First-principles data

Compound	Symmetry	Case	Theory	Remark	Result	experiment
monoclinic CaMg₂F₆	No. 12	-	DFT-r2SCAN	-	lattice thermal conductivity along the a axis at 300 K from the Boltzmann transport equation with r2SCAN 4.41 W/(m K); b-axis lattice thermal conductivity at 300 K from the Boltzmann transport equation with r2SCAN 6.56 W/(m K); c-axis lattice thermal conductivity at 300 K from the Boltzmann transport equation with r2SCAN 4.27 W/(m K); phonon mean free path at 50% cumulative lattice thermal conductivity at 300 K (BTE, r2SCAN) 16.7 nm; Tr(κL)/3 of the isotopically pure material at 300 K (BTE, r2SCAN functional) 5.22 W/(m K); proportion of heat-carrying phonon scattering due to four-phonon interactions in an r2SCAN BTE calculation at 300 K 13.0 %	-
tetragonal Zr₅MnSb₂(110)	No. 140	-	DFT-r2SCAN	-	specific surface energy 1.35 J m⁻²	-
tetragonal BaSr₃Bi₂O	No. 107	-	strained cells' levels (r²SCAN, without spin-orbit coupling)	-	DP constant for holes 2.7 eV	-
tetragonal AgCuCdGeSe₄	No. 82	-	DFT-r2SCAN	-	shear modulus 19 GPa; Young's modulus E 51 GPa	-
orthorhombic CdZnSb₂	No. 19	-	r²SCAN with independent particles and HSE06's gap, where absorption reaches 1 per μm	by direct transitions alone, 0.29 eV above the indirect gap	optical absorption edge taken at α = 1 μm⁻¹ 0.79 eV	-
hexagonal AlHf₄N₃	No. 194	-	r²SCAN, with independent particles	-	film k at 248 nm 1.25; Re(ñ) of the film at 248 nm 1.94	-
tetragonal Mn₂Pd₃(107)	No. 139	-	DFT-r2SCAN	-	workfunction 4.54 eV	-
cubic In (indium metal)	No. 225	(311) surface	r²SCAN+rVV10	-	workfunction 4.04 eV	In (I4/mmm): work function 4.09 eV (polycrystal, photoelectric effect)